First-principles data

TiO2 (titania) in No. 20, neutral titanium monovacancy, 36 atoms per supercell | DFT (PBE) | calculated maximum bandgap in the neighbourhood of the Fermi energy 1.729 eV | calculated energy gap between occupied and unoccupied states 0.078 eV [expt.: undoped TiO2 (phase not stated): band gap 3.03 eV (0 K, direct)]
WMoTe3Se, sheet | rev-vdW-DF2 | calculated band gap E_g 1.28 eV
Sr2ZrTiO6(100) in No. 87, film thickness 11.2 Å | DFT (PBE) | conduction band minimum below the vacuum level 3.23 eV
NiCu2Zn in No. 123, neutral zinc on the nickel site, 32-atom simulation cell, with respect to the elemental phases | SevenNet-0 (machine-learned potential) | defect formation energy 0.07 eV
Pb3Se2Te(100) in No. 71, film thickness 4.5 Å | LAK | E_vac − E_VBM 4.68 eV
GaAlO3(0001) in No. 148, film thickness 13.4 Å | DFT (PBE) | conduction band minimum below the vacuum level 3.02 eV
MgO (magnesia), (001) film, ~8 Å thick, outermost Mg replaced by Ni | r2SCAN+rVV10 | conduction band minimum below the vacuum level 3.67 eV
beta-cristobalite silicon dioxide(110) in No. 122, film thickness 8.8 Å | r2SCAN+D4 (remark: doubtful: it includes the strain energy of another functional's geometry) | specific surface energy 2.26 J m⁻² [expt.: SiO2 (amorphous): mean surface energy 0.26 J/m² (296 K, total surface energy, anhydrous, heat of solution)]
HfSSe in No. 156, sheet, 4-layer stack | DFT-LDA | calculated band gap E_g 0.44 eV
IrCuAl2 in No. 47, ε_biaxial = -3%, strain plane (100) | DFT (PBE) | cell length a 2.907 angstrom | cell parameter along the b axis 3.158 angstrom | unit-cell edge length c 5.851 angstrom
Ni2B in I4/mcm, P substituting for B, 1 in 8 | DFT (PBE) (remark: doubtful: it includes the strain energy of another functional's geometry) | substitution energy E_sub 0.04 eV
Ti4InC2Sb(11-20) in No. 187, film thickness 6.4 Å | DFT-LDA | vacuum work function 3.99 eV